Simulation summary

According to transition-state theory on r²SCAN+rVV10 (no better than guessing on published processes), the initial uptake of tricarbonyl(1,3-cyclohexadiene)ruthenium after the inhibitor bis(dimethylamino)dimethylsilane (100 Pa; a layer with a one-molecule gap in each cell wherever it stays) on clean TiN(100) vs. amorphous Si₃N₄ (4.3 NH₂/nm², 4.3 NH/nm²) (precursor gas at 10 Pa) (remark: this method missed its lab check on sticking probabilities; first steps on ideal surfaces, not a film's selectivity; one patch of a glass that a learned potential made; the limits are for a further step that takes 1 s or no time; the slab has a lower form; this approach missed its lab check on selectivity; uptake on TiN(100) is rough) has a lower limit of log10(uptake rate on TiN(100) / uptake rate on Si₃N₄) at 350 °C of 9.8 and an upper bound of the log10 uptake-rate ratio of TiN(100) to Si₃N₄ at 350 °C of 11.9.